BeZnGe2As4 (I-4, #82) was studied in r2SCAN meta-GGA, where its Kurtz–Perry effective second-harmonic generation coefficient dKP equals 87.4 pm/V, its largest second-harmonic generation d coefficient for all-parallel polarisations equals 119 pm/V and its Miller coefficient equals 0.063 pm/V.
InSbSe (Pm, #6) was studied in r2SCAN meta-GGA, where its Kurtz–Perry effective second-harmonic generation coefficient dKP equals 18.3 pm/V, its largest second-harmonic generation d coefficient for all-parallel polarisations equals 27.0 pm/V and its Miller coefficient equals 0.058 pm/V.
Within r2SCAN meta-GGA, Li2BeSiO4 (C222_1, #20) is found to have a Kurtz–Perry effective second-harmonic generation coefficient dKP of 0.08 pm/V, a largest second-harmonic generation d coefficient for all-parallel polarisations of 0.11 pm/V and a Miller coefficient of 0.019 pm/V.
Within r2SCAN meta-GGA, GaSiPS (P3m1, #156) is found to have a Kurtz–Perry effective second-harmonic generation coefficient dKP of 6.99 pm/V, a largest second-harmonic generation d coefficient for all-parallel polarisations of 10.4 pm/V and a Miller coefficient of 0.031 pm/V.